Computed values

Formula & Symmetry & System & Functional & Theoretical minimum direct energy gap [eV] \\
\hline
rhombohedral Ba2PCl & R-3m, rhombohedral & (11-20) surface plane, 9.2 Å thick layer & DFT (r2SCAN) & 1.529 \\